{"formula": "ordered PdNiSi0.5Ge1.5", "sg": "Pm, no. 6", "case": "ε_biax = -2% in the (001) plane", "xc": "GGA-PBE", "electronic density of states near the Fermi level (within about 0.2 eV) [states/eV per atom]": 0.300}
{"formula": "tetragonal dimolybdenum nitride", "xc": "GGA-PBE", "electronic density of states near the Fermi level (within about 0.2 eV) [states/eV per atom]": 0.669}
{"formula": "Cr4CaCoO8", "sg": "F-43m, no. 216", "xc": "r²SCAN", "remark": "not the ground state", "largest local spin magnetic moment μ_spin [μ_B]": 2.921}
{"formula": "PdNiSi2", "sg": "Pmn21", "case": "+1% biaxial strain in the (010) plane", "xc": "GGA-PBE", "density of states at the Fermi energy [states/eV per atom]": 0.330, "E(ε) − E(0) [meV per atom]": 2.226, "⟨σ_∥⟩ (tension positive) [GPa]": 2.527}